DFT results

trigonal Al2 B1 In3 Sb6 in P3m1, No. 156 by MACE-MPA-0 (machine-learned potential) → volume per atom 31.0 Å³/atom
monoclinic Co7 Cr3 in C2/m, No. 12 by r2SCAN → angle between the a and c axes of the conventional cell 101.1 °
orthorhombic C4H10N2O4 in P2_12_12_1, No. 19, (001) plane strained biaxially by -1% by r²SCAN+D3(BJ)-ATM → hole effective mass (harmonic mean over directions) 4.189 m_e, strain energy per atom 0.214 meV per atom, ⟨σ_∥⟩ (tension positive) -0.437 GPa
cubic F3 Ni1 in Pm-3m, No. 221, at the lattice parameters of TiF3 by PBEsol → DOS within ~0.2 eV of E_F 1.536 states/eV per atom, mean carrier speed at the Fermi energy 1.666 10⁵ m/s, spin polarization around the Fermi energy -77.16 %, largest local spin magnetic moment μ_spin 1.146 Bohr magnetons, VRH Poisson's ratio 0.010, polycrystalline longitudinal sound velocity 4.942 km/s